{"compound": "otherwise H-passivated Si(001)-2×1 surface", "system": "reaction B2H6(g) → BH3* + BH3(g) (dissociative adsorption; one BH3 stays on the C atom) at the two atoms of one dimer (bare Si and bare C), cell cross-section 2.36 nm² parallel to the surface", "method": "r2SCAN+rVV10", "remark": "the saddle covers only part of the step", "d(B–C) at the TS (bond formed) [angstrom]": 2.47, "TS bond length of the B–B bond that is cleaved [angstrom]": 1.78, "transition-state interatomic distance of the B–H bond broken in the reaction, smaller of two values [angstrom]": 1.32, "R(B-H) in the transition-state geometry, longer of the two bonds broken [angstrom]": 1.46, "lower bound on the magnitude of the imaginary frequency at the transition state [1/cm]": 228}